When LiLa2DyS5 (space group Cmc21) is calculated with GGA-PBE, the volume is 23 Å³ per atom.

We ran r²SCAN on SrNi2P2 (space group I4/mmm) and found that its volume is 17 Å³ per atom.

We ran r²SCAN on Na7Bi3O10 (space group P-1) and found that its volume is 13 Å³ per atom.

When BaSiOS₂ (space group #19) is calculated with r²SCAN+rVV10, the volume is 23 Å³ per atom.

We ran GGA-PBE on ZrBeC (space group #194) and found that its volume is 10 Å³ per atom.

We ran r²SCAN on Lu₂Cu₂In (space group #127) and found that its volume is 20 Å³ per atom.

We ran r²SCAN+U+rVV10 on LiVI₃ (space group #161) and found that its volume is 30 Å³ per atom.

When Sc₂CoCuSn₂ (space group #156) is calculated with r²SCAN, the volume is 19 Å³ per atom.